Calculated properties

Calculations on Cu4Al4Se7S [Imm2] with GGA-PBEsol yield a volume per atom of 21.0 Å3/atom.
Calculations on Hf₂ScN [#194] with rVV10 (remark: doubtful: it includes the strain energy of another functional's geometry) yield a formation energy per atom of -0.87 eV per atom.